Calculations on In$_{3}$La$_{2}$Ni$_{4}$ (Cmce, No. 64) with DFT (r2SCAN) yield a DOS(E$_{F}$) of 0.63 per eV per atom.

Calculations on N$_{8}$Sc$_{5}$Zr$_{3}$ (R-3m, No. 166) with DFT (r2SCAN) yield a DOS(E$_{F}$) of 0.21 per eV per atom.

With DFT (r2SCAN), we obtain for HfNTi$_{2}$Zn (P4/mmm, No. 123) a DOS(E$_{F}$) of 0.52 per eV per atom.

Calculations on AlCeIr (Pnma, No. 62) with DFT (r2SCAN) yield a DOS(E$_{F}$) of 0.97 per eV per atom.

With DFT (r2SCAN), we obtain for Am$_{6}$O$_{12}$Zr (R-3, No. 148) a DOS(E$_{F}$) of 0.55 per eV per atom.

With DFT (r2SCAN), we obtain for BaRh2Ge2 (P21/c) a DOS(E$_{F}$) of 0.35 per eV per atom.

With DFT (r2SCAN), we obtain for Mg6Pt2Sn (Immm) a DOS(E$_{F}$) of 0.38 per eV per atom.

Calculations on AlAu$_{3}$CaSn (C2/c, No. 15) with DFT (r2SCAN) yield a DOS(E$_{F}$) of 0.29 per eV per atom.

Calculations on AgSe$_{2}$Sn (R-3m, No. 166) with DFT (r2SCAN) yield a DOS(E$_{F}$) of 0.24 per eV per atom.

Calculations on CuNdSb$_{2}$ (P4/nmm, No. 129) with DFT (r2SCAN) yield a DOS(E$_{F}$) of 0.32 per eV per atom.

With DFT (r2SCAN), we obtain for La$_{2}$Pt$_{9}$Sr (R-3m, No. 166) a DOS(E$_{F}$) of 0.69 per eV per atom.

With DFT (r2SCAN), we obtain for IrAuSb4 (P21/c) a DOS(E$_{F}$) of 0.16 per eV per atom.